Simulation summary

Compound, Space group, Theory, Rigidity modulus [GPa], Young's modulus [GPa]
HoNiSi2, Cmcm, DFT (r2SCAN), 73, 186
CuHg2AlS4, I-4, r2SCAN+rVV10, 23, 62
ordered Zr0.75Ti0.25As, Pm-3m, DFT (r2SCAN), 69, 173
Lu2SI2, R-3m, DFT (r2SCAN), 9, 24
HoRh6GeSi3, P-6m2, DFT (r2SCAN), 91, 239
NbCd7Sn8Sb8As8, P1, r2SCAN+rVV10, 19, 50
Ho6HfTa5N12, P-62m, DFT (r2SCAN), 179, 437
TaCo4Ni15, P4/mmm, DFT (r2SCAN), 92, 242
Tm2AlTe, Cmcm, DFT (r2SCAN), 42, 104
AgNb4S8, R3m, r2SCAN+rVV10, 33, 84
Tl3NbSe4, I-43m, r2SCAN+rVV10, 8, 21
Mn3Fe, Immm, DFT (r2SCAN), 76, 178
4H(a)-TaSe2, -, r2SCAN+D4, 25, 63
Zr2N, P42/mnm, r2SCAN+rVV10, 75, 199
Pr2NiIr3, R-3m, DFT (r2SCAN), 63, 169
Sr3Ag4Si4, Immm, DFT (r2SCAN), 33, 84
NiIrSi, Pnma, DFT (r2SCAN), 78, 212
HfRh2Sn2, Pmmn, DFT (r2SCAN), 42, 115
Cu2CoB2O6, P21/c, r2SCAN+U, 46, 121
DyBi3O6, R-3, DFT (r2SCAN), 33, 83
BaNiAl4, Cmcm, DFT (r2SCAN), 48, 114
Zr4Co2Cd2In3, P2/m, DFT (r2SCAN), 50, 127
ScAuAl2, Cmcm, r2SCAN+rVV10, 62, 158
Cu2BeSiTe4, I-4, r2SCAN+rVV10, 33, 84
ThRh3Zn2, P-3m1, DFT (r2SCAN), 32, 90
SrTa2O6, Pbam, DFT (r2SCAN), 64.9, 168
Sc3Ni6Ge2, Im-3m, r2SCAN+rVV10, 78, 197
SrPbGeO4, P212121, DFT (r2SCAN), 38, 95
Sr3La(CN2)2F5, Cm, DFT (r2SCAN), 31, 83
Ca7SnN6, Ibam, DFT (r2SCAN), 48, 121
ordered CoSn0.0625Si0.9375, Fm-3m, DFT (r2SCAN), 64, 174
Pb(HCO2)2, P212121, r2SCAN+rVV10, 14, 38